According to r2SCAN, ordered AlP0.75As0.25 (space group R3m) has a m_h* (harmonic average over directions) of 0.362 m0.